DFT results

r2SCAN predicts that Co13Ga3 (Amm2, #38) has a states at the Fermi level of 0.46 per eV per atom.

r2SCAN+rVV10 predicts that RbCaIBr2 (P4mm, #99) has a hole mass (in the ab plane) of 3.5 m_e and a hole mass (along c) of 0.84 m_e.

r2SCAN predicts that PbCr4S8 (C2/m, #12) has a states at Fermi level with spin-orbit coupling of 0.27 per eV per atom.

r2SCAN+rVV10 predicts that Au4SnBi2Sb (I4/mmm, #139) has a bulk modulus of 89 GPa.